First-principles data

Task: estimate the HSE result for Pt(SO4)2 (space group P-3).
Answer: computed minimum vertical gap between the valence and conduction bands 3.49 eV

Q: What does r2SCANh give for InO3Sb (space group Pnma)?
A: The computed minimum vertical gap between the valence and conduction bands is 3.10 eV, the computed band gap in the presence of spin-orbit coupling is 2.92 eV, the mass density is 7.08 g cm⁻³ and the formation energy ΔE_cp relative to the most competing phases is 133 meV/atom.

Q: What does HSE give for Al4As2S3 (space group P1)?
A: The computed minimum vertical gap between the valence and conduction bands is 3.09 eV.

Task: estimate the HSE result for AlLaO6Te (space group P312).
Answer: computed minimum vertical gap between the valence and conduction bands 5.75 eV

Q: What does HSE give for AlAs4GeIn3Si (space group Pmn2_1)?
A: The computed minimum vertical gap between the valence and conduction bands is 1.09 eV.

Q: What does HSE give for Ac2Ti2O7 (space group Pnma)?
A: The computed minimum vertical gap between the valence and conduction bands is 4.33 eV.

Q: What does HSE give for Ca4FNa5O16V4 (space group I-4)?
A: The computed minimum vertical gap between the valence and conduction bands is 5.54 eV.

Q: What does HSE give for Bi3O13PbSi3Y (space group P6_3)?
A: The computed minimum vertical gap between the valence and conduction bands is 5.12 eV.

Task: estimate the HSE result for Ag5Ba2S6Y (space group C2/m).
Answer: computed minimum vertical gap between the valence and conduction bands 2.45 eV

Q: What does r2SCANh give for Cu4B9Se9 (space group P-1)?
A: The computed minimum vertical gap between the valence and conduction bands is 2.03 eV, the mass density is 3.88 g cm⁻³ and the formation energy ΔE_cp relative to the most competing phases is 4 meV/atom.

Task: estimate the HSE result for Na6O7PdSc2 (space group P-1).
Answer: computed minimum vertical gap between the valence and conduction bands 3.77 eV and computed band gap in the presence of spin-orbit coupling 3.65 eV

Task: estimate the HSE result for Ca6GeS12Sn2Sr3 (space group P3m1).
Answer: computed minimum vertical gap between the valence and conduction bands 1.47 eV

Q: What does r²SCAN give for Ba7Cd2Zn4Hf4O21 (space group Cmmm)?
A: The computed minimum vertical gap between the valence and conduction bands is 1.25 eV.

Task: estimate the r²SCAN result for B2AsP (space group P-4m2).
Answer: computed minimum vertical gap between the valence and conduction bands 1.49 eV

Q: What does HSE give for Nd2O6W (space group P2_12_12_1) (remark: 4f levels left out)?
A: The computed minimum vertical gap between the valence and conduction bands is 4.87 eV.

Q: What does HSE give for BiCuPbTe3 (space group Pnma)?
A: The computed minimum vertical gap between the valence and conduction bands is 0.90 eV, the computed band gap in the presence of spin-orbit coupling is 0.31 eV, the mass density is 7.76 g cm⁻³ and the formation energy ΔE_cp relative to the most competing phases is 47 meV/atom.